low-density amorphous structure of InGaZnO4 at 5.53 grams per cubic centimetre, In atom (neighbours O at 2.15, 2.20, 2.23, 2.24 and 2.27 Å; H at 1.93 Å; nearest metal In at 3.15 Å; 1.93 Å from the defect) at interstitial H (charge -1; as H on metal; nearest metals In at 1.9 Å, In at 2.0 Å, In at 3.6 Å, In at 3.7 Å and In at 3.7 Å); HSE06 ΔSCF on r2SCAN geometries (remark: not checked against measurements; a learned potential made the glass; usually not the lowest form at this charge; without the cell's charged background, about 0.2 eV higher per unit of positive charge); core-level In 3d binding-energy shift (relative to its element's mean in the defect-free film): -0.24 eV